Simulation summary

With r2SCAN+rVV10, we obtain for GaMe3 adsorbed on hydroxylated α-Al2O3(1-102), with 4.1 terminal OH and 4.1 bridging OH per nm² (molecular adsorption, coverage 0.82 nm⁻²) a deformation energy of the surface of 0.66 eV, a deformation energy of the adsorbate of 0.44 eV, an interaction energy of the deformed adsorbate and surface of -2.42 eV and a nonlocal dispersion term of the adsorption energy of -0.40 eV.
Calculations on Si(OEt)4 adsorbed on bare β-Si3N4(0001) (molecular adsorption, coverage 0.67 nm⁻²) with r2SCAN+rVV10 (remark: partly dissociated, with a bond stretched by over 18%; the surface is metastable, as it has a lower form) yield a deformation energy of the surface of 1.19 eV, a deformation energy of the adsorbate of 5.03 eV, an interaction energy of the deformed adsorbate and surface of -11.69 eV and a nonlocal dispersion term of the adsorption energy of -0.91 eV.
With r2SCAN+rVV10, we obtain for OH on the α-cristobalite SiO2(101) facet with 4.9 NH2 moieties per nm² (molecular adsorption, coverage 0.61 nm⁻²) (remark: the surface is metastable, as it has a lower form; at best metastable, as a reacted form is lower in r2SCAN+rVV10) a deformation energy of the surface of 4.02 eV, a deformation energy of the adsorbate of 0.00 eV, an interaction energy of the deformed adsorbate and surface of -4.70 eV, a nonlocal dispersion term of the adsorption energy of -0.12 eV, a zero-point energy change on adsorption of 0.18 eV and a highest harmonic wavenumber of the adsorbate of 3835 cm-1.
Calculations on Si2Cl6 on the unhydroxylated clean wz-ZnO(10-10) surface (molecular adsorption, coverage 0.75 nm⁻²) with r2SCAN+rVV10 (remark: at best metastable, as a reacted form is lower in r2SCAN+rVV10) yield a deformation energy of the surface of 1.44 eV, a deformation energy of the adsorbate of 3.47 eV, an interaction energy of the deformed adsorbate and surface of -7.16 eV and a nonlocal dispersion term of the adsorption energy of -0.71 eV.
With r2SCAN+rVV10, we obtain for hexafluorobutadiene adsorbed on a free monolayer of WS2 (molecular adsorption, coverage 0.72 nm⁻²) a deformation energy of the surface of 0.00 eV, a deformation energy of the adsorbate of 0.06 eV, an interaction energy of the deformed adsorbate and surface of -0.52 eV and a nonlocal dispersion term of the adsorption energy of -0.38 eV.
With r2SCAN+rVV10, we obtain for BCl3/ZrN(100), clean surface (molecular adsorption, coverage 0.73 nm⁻²) a deformation energy of the surface of 0.56 eV, a deformation energy of the adsorbate of 3.17 eV, an interaction energy of the deformed adsorbate and surface of -6.81 eV, a nonlocal dispersion term of the adsorption energy of -0.44 eV, a zero-point energy change on adsorption of 0.01 eV and a highest harmonic wavenumber of the adsorbate of 1027 cm-1.
With r2SCAN+rVV10, we obtain for H2Se on clean C54-TiSi2(001) (molecular adsorption, coverage 0.64 nm⁻²) (remark: the thin slab distorts; the surface is metastable, as it has a lower form; at best metastable, as a reacted form is lower in r2SCAN+rVV10) a deformation energy of the surface of 0.02 eV, a deformation energy of the adsorbate of 0.00 eV, an interaction energy of the deformed adsorbate and surface of -0.95 eV, a nonlocal dispersion term of the adsorption energy of -0.19 eV, a zero-point energy change on adsorption of 0.06 eV and a highest harmonic wavenumber of the adsorbate of 2339 cm-1.
With r2SCAN+rVV10, we obtain for CO adsorbed on Ge(110), with one H on each top Ge atom (coverage 0.74 per nm², intact) a deformation energy of the surface of 0.00 eV, a deformation energy of the adsorbate of 0.00 eV, an interaction energy of the deformed adsorbate and surface of -0.10 eV, a nonlocal dispersion term of the adsorption energy of -0.07 eV, a zero-point energy change on adsorption of 0.01 eV and a highest harmonic wavenumber of the adsorbate of 2186 cm-1.
With r2SCAN+rVV10, we obtain for GaEt3 adsorbed on fluorinated bixbyite Y2O3(111), with 3.1 bridging F per nm² (molecular adsorption, coverage 0.52 nm⁻²) a deformation energy of the surface of 0.23 eV, a deformation energy of the adsorbate of 0.60 eV, an interaction energy of the deformed adsorbate and surface of -2.81 eV and a nonlocal dispersion term of the adsorption energy of -0.60 eV.
With r2SCAN+rVV10, we obtain for SiMe4 adsorbed on bare Pd(111) (molecular adsorption, coverage 0.95 nm⁻²) a deformation energy of the surface of 0.00 eV, a deformation energy of the adsorbate of 0.03 eV, an interaction energy of the deformed adsorbate and surface of -0.77 eV and a nonlocal dispersion term of the adsorption energy of -0.44 eV.
With r2SCAN+rVV10, we obtain for acetylacetone (enol) adsorbed on GaAs(100)-(2×2), ending in As-S pairs (molecular adsorption, coverage 0.78 nm⁻²) a deformation energy of the surface of 0.02 eV, a deformation energy of the adsorbate of 0.02 eV, an interaction energy of the deformed adsorbate and surface of -0.88 eV and a nonlocal dispersion term of the adsorption energy of -0.41 eV.
With r2SCAN+rVV10, we obtain for ZrCp(NMe2)3 adsorbed on hydroxylated monoclinic HfO2(001), with 7.6 bridging OH per nm² (molecular adsorption, coverage 0.95 nm⁻²) (remark: at best metastable, as a reacted form is lower in r2SCAN+rVV10) a deformation energy of the surface of 1.16 eV, a deformation energy of the adsorbate of 2.48 eV, an interaction energy of the deformed adsorbate and surface of -5.00 eV and a nonlocal dispersion term of the adsorption energy of -1.17 eV.
With r2SCAN+rVV10, we obtain for Ta(NtBu)(NEt2)3 adsorbed on Si0.5Ge0.5(100), with OH on each dimer's Si and H on its Ge, on alternate sides of the row (molecular adsorption, coverage 0.41 nm⁻²) (remark: one random arrangement of the alloy) a deformation energy of the surface of 0.22 eV, a deformation energy of the adsorbate of 0.22 eV, an interaction energy of the deformed adsorbate and surface of -1.58 eV and a nonlocal dispersion term of the adsorption energy of -0.71 eV.
With r2SCAN+rVV10, we obtain for pyridine adsorbed on AlN(10-10), with one OH on each top Al and one H on each top N (coverage 1.08 per nm², intact) (remark: the surface is metastable, as it has a lower form) a deformation energy of the surface of 0.17 eV, a deformation energy of the adsorbate of 0.01 eV, an interaction energy of the deformed adsorbate and surface of -0.78 eV and a nonlocal dispersion term of the adsorption energy of -0.27 eV.
With r2SCAN+rVV10, we obtain for GeH4 on W(110) precovered with 0.5 ML O in threefold hollow sites, (2×1) cell (molecular adsorption, coverage 0.88 nm⁻²) (remark: at best metastable, as a reacted form is lower in r2SCAN+rVV10) a deformation energy of the surface of 0.11 eV, a deformation energy of the adsorbate of 0.11 eV, an interaction energy of the deformed adsorbate and surface of -0.64 eV, a nonlocal dispersion term of the adsorption energy of -0.26 eV, a zero-point energy change on adsorption of 0.02 eV and a highest harmonic wavenumber of the adsorbate of 2193 cm-1.
With r2SCAN+rVV10, we obtain for the clean Ru(10-10) surface with adsorbed C6H5NH2 (molecular adsorption, coverage 1.09 nm⁻²) a deformation energy of the surface of 0.32 eV, a deformation energy of the adsorbate of 1.26 eV, an interaction energy of the deformed adsorbate and surface of -4.89 eV and a nonlocal dispersion term of the adsorption energy of -0.86 eV.
With r2SCAN+rVV10, we obtain for EtSH adsorbed on bare Si(111), with adatoms and rest atoms (2×2) (molecular adsorption, coverage 0.65 nm⁻²) (remark: at best metastable, as a reacted form is lower in r2SCAN+rVV10) a deformation energy of the surface of 0.06 eV, a deformation energy of the adsorbate of 0.04 eV, an interaction energy of the deformed adsorbate and surface of -0.88 eV and a nonlocal dispersion term of the adsorption energy of -0.21 eV.
With r2SCAN+rVV10, we obtain for SiMe3(NMe2) adsorbed on diamond(111), with one H on each top C atom (coverage 1.14 per nm², intact) a deformation energy of the surface of 0.00 eV, a deformation energy of the adsorbate of 0.01 eV, an interaction energy of the deformed adsorbate and surface of -0.51 eV and a nonlocal dispersion term of the adsorption energy of -0.42 eV.
Calculations on SiH(NMe2)3 adsorbed on bare TiN(111), ending in Ti (molecular adsorption, coverage 1.08 nm⁻²) with r2SCAN+rVV10 (remark: the slab's magnetism is unchecked; the slab's magnetism is probably much exaggerated; at best metastable, as a reacted form is lower in r2SCAN+rVV10) yield a deformation energy of the surface of 0.16 eV, a deformation energy of the adsorbate of 3.24 eV, an interaction energy of the deformed adsorbate and surface of -5.36 eV and a nonlocal dispersion term of the adsorption energy of -1.01 eV.
Calculations on CO adsorbed on the clean m-ZrO2(001) surface (molecular adsorption, coverage 0.93 nm⁻²) with r2SCAN+rVV10 (remark: the surface is metastable, as it has a lower form; a bond of the surface opens) yield a deformation energy of the surface of 1.75 eV, a deformation energy of the adsorbate of 0.89 eV, an interaction energy of the deformed adsorbate and surface of -4.01 eV, a nonlocal dispersion term of the adsorption energy of -0.19 eV, a zero-point energy change on adsorption of 0.11 eV and a highest harmonic wavenumber of the adsorbate of 1455 cm-1.
With r2SCAN+rVV10, we obtain for ClF3 adsorbed on fluorinated bixbyite In2O3(111) with 3.4 bridging F per nm² (molecular adsorption, coverage 0.56 nm⁻²) (remark: partly dissociated, with a bond stretched by over 18%; at best metastable, as a reacted form is lower in r2SCAN+rVV10) a deformation energy of the surface of 0.43 eV, a deformation energy of the adsorbate of 0.94 eV, an interaction energy of the deformed adsorbate and surface of -2.87 eV, a nonlocal dispersion term of the adsorption energy of -0.25 eV, a zero-point energy change on adsorption of 0.02 eV and a highest harmonic wavenumber of the adsorbate of 653 cm-1.
With r2SCAN+rVV10, we obtain for MoO2Cl2 on GaN(10-10) capped by one F per surface Ga and one H per surface N (molecular adsorption, coverage 1.01 nm⁻²) (remark: at best metastable, as a reacted form is lower in r2SCAN+rVV10) a deformation energy of the surface of 0.13 eV, a deformation energy of the adsorbate of 0.74 eV, an interaction energy of the deformed adsorbate and surface of -1.97 eV, a nonlocal dispersion term of the adsorption energy of -0.42 eV, a zero-point energy change on adsorption of 0.03 eV and a highest harmonic wavenumber of the adsorbate of 1045 cm-1.
Calculations on C2H5SH* on an otherwise adsorbate-free Re(0001) facet (molecular adsorption, coverage 0.95 nm⁻²) with r2SCAN+rVV10 (remark: at best metastable, as a reacted form is lower in r2SCAN+rVV10) yield a deformation energy of the surface of 0.16 eV, a deformation energy of the adsorbate of 0.03 eV, an interaction energy of the deformed adsorbate and surface of -2.09 eV and a nonlocal dispersion term of the adsorption energy of -0.43 eV.
With r2SCAN+rVV10, we obtain for Zr(NMe2)4 adsorbed on a free monolayer of h-BN (molecular adsorption, coverage 0.74 nm⁻²) a deformation energy of the surface of 0.01 eV, a deformation energy of the adsorbate of 0.20 eV, an interaction energy of the deformed adsorbate and surface of -0.89 eV and a nonlocal dispersion term of the adsorption energy of -0.61 eV.